{"formula": "Zr2ZnC", "sg": "Cmcm", "xc": "r2SCAN", "shear modulus [GPa]": 64.6, "Young's modulus E [GPa]": 167, "Poisson's ratio σ": 0.29, "ρ [g/cm^3]": 6.60, "bulk modulus of elasticity [GPa]": 132, "universal anisotropy index A^U": 3.3}